{"compound": "N_O defect in amorphous InGaZnO₄ with a low mass density of 5.24 g cm⁻³", "system": "O site, original bond lengths 1.91 Å (Ga), 1.95 Å (Zn), 2.17 Å (In)", "method": "HSE06 (relaxed in HSE06)", "remark": "a learned potential made the glass; not checked against measurements, and a related check on crystals missed; one site in one model", "ΔE_rxn of O vacancy filling (½N₂ reference, charge 0 → -1, EF = EC, negative when favored) [eV]": -0.40, "ΔE_rxn of O vacancy filling (½N₂ reference, charge +2 → -1, EF = EC, negative when favored) [eV]": -1.47}